## RbKNaAs (space group P-3m1)
r2SCAN+rVV10 results
V/N: 33.3 Å3/atom

## NaC2O3N2H3 (space group P21/m)
r2SCAN meta-GGA results
elastic constant C44: 6.0 GPa
elastic constant C55: 26.9 GPa
elastic constant C66: 7.4 GPa
elastic constant C15: -4.6 GPa
elastic constant C25: 0.3 GPa
elastic constant C35: -30.9 GPa

## Y3ScGe2C (space group Immm)
r2SCAN meta-GGA results
ε_1 at 633 nm: 8.9
imaginary part of the dielectric function at 633 nm: 18

## TiRuIr2 (space group P4/mmm), recoil-free γ-ray resonance absorption by iridium-193
r2SCAN meta-GGA results
Ir IS vs. Ir metal: 1.09 mm/s